Formula, System, Method, Minimum adsorbate–surface C–Mo distance [Å]
atomic C adsorbed on Mo(110) precovered with 6.2 I per nm², 1.12 nm² cell, rev-vdW-DF2, 1.98